Calculated properties

Formula & System & Method & Remark & Result \\
\hline
amorphous Ga-Zn oxide (Ga:Zn = 2:1) & O atom (neighbours Ga at 1.83 Å (which has 4 O), Ga at 1.84 Å (5 O), Zn at 2.16 Å (6 O)), defect-free, quenched sample 1, 1 eV broadening, energy scale calibrated to ZnO's measured peak & LAK with a full core hole on r²SCAN geometries & such values missed their lab check; a learned potential made the glass & onset of the O K-edge absorption (where the cross-section reaches 0.25 Mb) 532.51 eV; centroid of the O K-edge absorption (over 528 to 548 eV) 538.95 eV; peak energy of the O K-edge absorption (1st of 3 peaks) 534.6 eV; peak energy of the O K-edge absorption (2nd of 3 peaks) 538.9 eV; peak energy of the O K-edge absorption (3rd of 3 peaks) 545.9 eV \\
Mo_i in amorphous Al3O3N & in charge state +3, EF = (E_VBM + E_CBM)/2, averaged over the most favourable site per cell & DD-PBE0 on r²SCAN geometries & not checked against measurements; a learned potential made the glass; the glass settled further in some cells & solution energy (against a free Mo atom) -2.09 eV \\
gas-phase reaction MoI4 + HCl → MoClI3 + HI & - & transition-state theory with Eckart tunneling on r²SCAN-D4//ωB97X-D3(BJ) & the same calculation in ωB97M-V missed its lab check on rates; part of the path wasn't followed, so the barrier may be higher & log10 of the rate constant in cm³ molecule⁻¹ s⁻¹ (100 °C, high-pressure limit) -19.0; log10 of the rate constant in cm³ molecule⁻¹ s⁻¹ (200 °C, high-pressure limit) -17.6; log10 of the rate constant in cm³ molecule⁻¹ s⁻¹ (300 °C, high-pressure limit) -16.7; log10 of the rate constant in cm³ molecule⁻¹ s⁻¹ (400 °C, high-pressure limit) -16.0 \\
gas-phase ligand-exchange reaction Sn(C2H5)2(CH3)2 + Zn(C2H5)2 → Sn(C2H5)3(CH3) + Zn(C2H5)(CH3) & - & transition-state theory with Eckart tunneling on r²SCAN-D4//ωB97X-D3(BJ) & not checked against measurements & log10 of the rate constant in cm³ molecule⁻¹ s⁻¹ (100 °C, high-pressure limit) -33.2; log10 of the rate constant in cm³ molecule⁻¹ s⁻¹ (200 °C, high-pressure limit) -29.8; log10 of the rate constant in cm³ molecule⁻¹ s⁻¹ (300 °C, high-pressure limit) -27.4; log10 of the rate constant in cm³ molecule⁻¹ s⁻¹ (400 °C, high-pressure limit) -25.8 \\
tetragonal (P42/nmc) HfO2 with Al on 3.12% of the cation sites and H on 1.56% of the anion sites & stress-free, one quasi-random Hf31AlO63H cell & HSE06 & not checked against measurements; the tetragonal cell is distorted, and is tetragonal only on average & calculated band gap (counting any defect levels) 5.98 eV \\
protolysis reaction SnCl4(g) + (CH3)2NNH2(g) → Sn(CH3N(CH3)NH)Cl3(g) + HCl(g) & - & ωB97X-D3(BJ) & - & activation entropy at 298 K and 1 bar (from separated reactants, singlet path) -162.8 J/(mol K); zero-point contribution to the activation enthalpy (from separated reactants, singlet path) -11.1 kJ/mol \\
amorphous In-Ga-O with In:Ga = 1:1 & Ga atom (bonded to 4 O; 3.04 Å from the defect) at an O vacancy holding two H (charge 0; as two H on metals; the missing O was bonded to 3 In and 1 Ga; nearest metals In at 1.9 Å, In at 2.1 Å, Ga at 2.4 Å, In at 2.5 Å and In at 3.9 Å) & LAK on r²SCAN geometries & such values missed their lab check; a learned potential made the glass & quadrupole coupling C_Q of ⁷¹Ga -27.7 MHz \\
NiCl2(10-14) slab with one more NiCl2 unit & reaction Ni(THF)2* + 2 Cl* → NiCl2(THF)2(g) at the added Ni atom (originally bonded to 4 Cl), 1.44 nm² surface cell & r²SCAN+rVV10 & not checked against measurements & desorption energy of the etch product 2.13 eV \\
reaction Si2H6* → 2 SiH3* on Ni-terminated δ-Ni2Si(100) (axes b < a < c) precovered with 5.7 Cl per nm² & surface cell area 1.05 nm² & r²SCAN+rVV10//rev-vdW-DF2 & the same calculation in rev-vdW-DF2 missed its lab check on clean surfaces' barriers; the layer rearranges into a higher form than its reference, and a lower one may exist; it may split as it lands; a lower path, on which other bonds change too, may exist & activation barrier from the adsorbed reactant 0.90 eV \\
the aqueous oxidation of the Si-H bond of Si(SiH3)3-H (a cluster model of silicon) by H2O2 & no further explicit waters, etchant at 1 mol/L, one-step oxidation & LC-ωPBE-D3(BJ)/SMD//B3LYP-D4 & this method missed its lab check; a closed shell was kept, though an open one is lower & Gibbs energy of the transition state relative to the separated reactants (Si-O forms, H-O forms, Si-H breaks, O-O breaks and H transfer, 25 °C) 210.6 kJ/mol \\
TiSi(210) slab with one Br atom substituted at the Si site 0.7 Å below its Si/Ti-terminated surface & a > c > b, Br off-site after relaxation & rev-vdW-DF2 & - & height of Br above the clean surface's top atoms 0.91 Å; displacement of Br from the lattice site 1.68 Å; distance from Br to the nearest Ti 2.62 Å; distance from Br to the nearest Si 3.13 Å; Bader charge of Br -0.65 e; largest displacement of a host atom 0.17 Å \\
N vacancy near the interface of Si3N4 deposited on the polar faces of GaN & depth 0.8 Å in GaN, interface 2 = N-polar (000-1) GaN meeting Si3N4, 3 Ga + 1 Si nearest neighbours & HISS & one site in one model; shallow levels aren't counted & stable charge with the Fermi level at the VBM of GaN 1 e; stable charge with the Fermi level at the CBM of GaN -3 e \\
4H-SiC(0001) with one OH on every top-layer Si atom & ordered monolayer of the aminosilane C10H16F9NSi (O-H* + R-SiMe2(NMe2) → O-SiMe2R* + HNMe2, R = 1H,1H,2H,2H-perfluorohexyl), grafting density 2.44 molecules/nm², 1 per simulation cell & optB88-vdW on rev-vdW-DF2 geometries & this kind of calculation missed its lab check; on the hexagonally stacked one of this polytype's two terraces; such changes were mostly too negative; the uncoated slab has two close forms, which differ in work function & change in work function on coating (the step in the vacuum level, with no band bending) 0.92 eV \\
A-La2O3 & pair made of a silicon-for-lanthanum substitution and a missing oxygen atom, q = +3, O sites with O–La = 2.73 Å (×6) and O–La = 2.37–2.45 Å (×4), respectively & r2SCAN & - & Bader charge of La (one atom 3.5 Å from the defect's centre) 2.10 e; Bader charge of La (one atom 3.6 Å from the defect's centre) 2.08 e; Bader charge of O (one atom 3.8 Å from the defect's centre) -1.37 e; Bader charge of La (one atom 3.9 Å from the defect's centre) 2.10 e; Bader charge of O (one atom 4.3 Å from the defect's centre) -1.37 e; Bader charge of O (one atom 4.5 Å from the defect's centre) -1.55 e \\
gaseous SiF4(NHMe2) & name: (dimethylamine)tetrafluorosilicon & CCSD(T)//ωB97X-D3(BJ) & not checked against measurements & vertical ionization energy 11.93 eV; adiabatic ionization energy (the cation is in loosely held pieces) 8.58 eV \\
uncovered (111) face of rhodium & O atom (in CO; bonded to C; O-C 1.15 Å) of reacted Cr(CO)6 (split into C4CrO4 (on Rh) and 2 × CO (on Rh)), adsorption density 1.01 nm⁻² & r²SCAN+rVV10 & other products may be lower & height above the adsorbate-free surface's top heavy atom 3.1 Å \\